* BN (F-43m), interstitial H, net spin 1 μB at charge 0 and 0 μB at charge -1, in a metastable form at charge -1: HISS (remark: such values missed their lab check) E$_{opt}$ (vertical), electron photoionization to the conduction band from charge -1 2.24 eV, vertical optical emission energy, defect to valence band, charge -1 before capture 4.42 eV
* wurtzite AlN (P63mc), Ta on Al's site, net spin 2 μB at charge 0 and 3 μB at charge -1: r2SCAN (remark: such energies were too low in their lab check) E$_{opt}$ (vertical), electron photoionization to the conduction band from charge -1 1.44 eV, vertical optical emission energy, defect to valence band, charge -1 before capture 3.46 eV
* beta-Si3N4 (P63/m), interstitial O next to interstitial O, net spin 0 μB at charge -2 and 1 μB at charge -3, in a metastable form at charge -2: DD-r2SCAN (remark: a lower electronic state was found; one charge is never the lowest (negative U); the pair isn't bound at some charges; such values missed their lab check) E$_{opt}$ (vertical), electron photoionization to the conduction band from charge -3 5.79 eV, vertical optical emission energy, defect to valence band, charge -3 before capture 1.17 eV
* sinoite (disilicon dinitride oxide), Si-site Ge (Ge$_\text{Si}$), N↑ − N↓ equivalent to 1 μB at q = -1 and 0 μB at q = -2: HSE06 (remark: one charge is never the lowest (negative U); it has rearranged away from the named sites; the same atoms are lower as another defect; such energies were too low in their lab check) E$_{opt}$ (vertical), electron photoionization to the conduction band from charge -2 3.92 eV, vertical optical emission energy, defect to valence band, charge -2 before capture 2.68 eV